Calculated properties

Task: estimate the r2SCAN+rVV10 result for C$_{26}$H$_{22}$N$_{2}$O$_{10}$S$_{2}$ in P-1.
Answer: E$_{f}$ -0.34 eV/atom